Calculated properties

compound  space group  theory  cell volume per atom [Å^3/atom]
ZnCrSe2  P3m1  r2SCAN  21